DFT results

crystal; system; functional; remark; result
splitting of CH2NH* into CH2* and NH* on the scandium/silicon-terminated (010) face of ScSi (c the shortest axis, b the longest); -; optB88-vdW//rev-vdW-DF2; "not checked against measurements; the program warned about an electronic state"; energy of reaction with all species adsorbed separately 0.02 eV
pristine Ru(0001) surface; "reaction Ru(dmbd)(CO)3 → C9H9O3Ru* + H* (dissociative adsorption; dmbd = 2,3-dimethylbutadiene), 1.01 nm² slab cell"; rev-vdW-DF2//r2SCAN+rVV10; "not checked against measurements; a further reaction gives a lower product; other bonds change too"; energy change on going from the separated reactants to the product -3.70 eV
SiCl2(ads) → SiCl(ads) + Cl(ads) on the Mo(110) surface; -; rev-vdW-DF2; not checked against measurements; energy of reaction with all species adsorbed separately -1.32 eV
otherwise hydrogen-covered silicon (001)-(2×1) surface; "reaction B2H6(g) → BH3* + BH3(g) (dissociative adsorption; one BH3 stays on the C atom) at the two atoms of one dimer (bare Si and bare C), 2.36 nm² slab cell"; ωB97M-V//r2SCAN+rVV10 with a CCSD(T) cluster correction; "not checked against measurements; other bonds change too"; reaction energy after desorption of the gaseous product, relative to the separated reactants -0.64 eV
the reaction AlHCl2* → AlHCl* + Cl* on Ir(111); -; RPBE//rev-vdW-DF2; "this method puts whole depositions too far uphill; a bond is so stretched that an adsorbate may be little more than its pieces"; energy of reaction with all species adsorbed separately 0.18 eV
amorphous Si3N4 with 4.3 NH2 and 4.3 NH per nm²; "reaction [C5H7O2]* + Ru(C6H6)(chd) → [C5H7O2]Ru(C6H6)* + chd (Ru(C6H6)(chd) = (benzene)(1,3-cyclohexadiene)ruthenium) at a full inhibitor layer of acetylacetone (enol) (bound by Hacac + NH2* → C5H7O2* + NH3; 3.4 per nm²), less one molecule per cell,, 1.16 nm² cell"; rev-vdW-DF2//r2SCAN+rVV10; "not checked against measurements; its edge-sharing tetrahedra may be unusually reactive; one patch of a glass that a learned potential made; the slab has a lower form"; overall energy change of reaction from isolated reactants to isolated products 1.38 eV
Si(001)-(2×1) with no spectator adsorbates around the reaction site; "reaction GeH3* → GeH2* + H* (decomposition of an adsorbed fragment; the group's H moves to a surface Si atom that is three or more bonds from its site, and its Ge atom bonds to a surface Si atom that is two bonds from its site) at the two atoms of one dimer (Si-GeH3 and Si-H), 2.36 nm² slab cell"; HSE06-D3(BJ)//r2SCAN+rVV10; not checked against measurements; reaction energy into the product at the optimal site identified -0.97 eV
a-InGaZnO4 (6.9 OH/nm²); reaction OH* + BuSH → SBu* + H2O (BuSH = butanethiol), lateral cell area: 1.16 nm²; HSE06-D3(BJ)//r2SCAN+rVV10; "not checked against measurements; one patch of a glass that a learned potential made; the slab has a lower form"; "reaction energy from the separated reactants to the adsorbed products -0.75 eV; overall energy change of reaction from isolated reactants to isolated products -0.53 eV; by-product desorption energy 0.22 eV"
model SiOCH: methylated a-SiO2, 2.8 Si-CH3 nm⁻², 1.4 OH nm⁻²; "reaction [C2H3O2]* + RuCpEt(CO)2 → [C2H3O2]Ru(C5H5)Et(CO)* + CO (RuCpEt(CO)2 = dicarbonyl(cyclopentadienyl)(ethyl)ruthenium) at a full inhibitor layer of acetic acid (bound by AcOH + OH* → C2H3O2* + H2O; 0.7 per nm²), lateral cell area: 1.45 nm²"; HSE06-D3(BJ)//r2SCAN+rVV10; "not checked against measurements; one patch of a glass that a learned potential made; the slab may have a lower form"; "reaction energy from the separated reactants to the adsorbed products 1.24 eV; overall energy change of reaction from isolated reactants to isolated products 1.49 eV"
the reaction CH3CO* → CH3C* + O* on Rh(111) precovered with 6.0 CH3C per nm²; 1.01 nm² cell; rev-vdW-DF2; not checked against measurements; energy of reaction with all species adsorbed separately 0.02 eV
reaction CH3CH* + O* → CH2CH* + OH* on the Ni(111) surface; -; rev-vdW-DF2; not checked against measurements; energy of reaction with all species adsorbed separately 0.16 eV
reaction Mo((CH3)3CN)2(N(CH3)2)* → Mo((CH3)3CN)2* + N(CH3)2* on Si-terminated Mo3Si(110); -; rev-vdW-DF2; this method puts whole depositions too far uphill; energy of reaction with all species adsorbed separately -0.57 eV